Within HSE06, SnGeO3 (R-3) is found to have a calculated smallest direct gap of 3.94 eV.

Within HSE06, LiCu3SiTe2Se2 (Pnma) is found to have a calculated smallest direct gap of 1.56 eV.